Computed values

## Na7O3(OH) (P4/nmm)
r2SCAN+rVV10 results
exfoliation energy (E_exf): 13.6 meV/Å^2

## BiAsO3 (P21/c)
r2SCAN+rVV10 results
exfoliation energy (E_exf): 35.5 meV/Å^2

## alpha-Bi2O2(SeO3)
r2SCAN+rVV10 results
exfoliation energy (E_exf): 29.9 meV/Å^2

## Fe9Si12B3O40NH8 (P1)
r2SCAN+U+rVV10 results
exfoliation energy (E_exf): 6.5 meV/Å^2

## Ge2S3 (R-3)
optB86b-vdW results
exfoliation energy (E_exf): 18.4 meV/Å^2

## CoPO2Cl3 (P21/c)
r2SCAN+U+rVV10 results
exfoliation energy (E_exf): 10.0 meV/Å^2

## Nb5Se8 (C2/m)
r2SCAN+rVV10 results
exfoliation energy (E_exf): 27.5 meV/Å^2

## Ge2SeS (P21/m)
optB86b-vdW results
exfoliation energy (E_exf): 35.0 meV/Å^2

## K2Ti3Te4 (C2/m)
r2SCAN+rVV10 results
exfoliation energy (E_exf): 29.5 meV/Å^2
exfoliation energy excluding the vdW contribution: 24.4 meV/Å^2

## TeSeO5 (P-1)
r2SCAN+D4 results
exfoliation energy (E_exf): 21.3 meV/Å^2
exfoliation energy excluding the vdW contribution: 10.5 meV/Å^2

## ScTe3 (P-3m1)
r2SCAN+D4 results
exfoliation energy (E_exf): 15.4 meV/Å^2

## NbSiSe3 (R-3)
r2SCAN+rVV10 results
exfoliation energy (E_exf): 20.1 meV/Å^2

## Mg10(CN2)9Cl2 (P-3m1)
r2SCAN+rVV10 results
exfoliation energy (E_exf): 15.2 meV/Å^2

## HfTe (P4/nmm)
r2SCAN+D4 results
exfoliation energy (E_exf): 23.7 meV/Å^2
exfoliation energy excluding the vdW contribution: 10.7 meV/Å^2

## Ti20S21 (Pmm2)
r2SCAN+D3 results
exfoliation energy (E_exf): 44.1 meV/Å^2
exfoliation energy excluding the vdW contribution: 9.2 meV/Å^2

## Ni12GaTe20Br3 (P-3m1)
r2SCAN+rVV10 results
exfoliation energy (E_exf): 8.8 meV/Å^2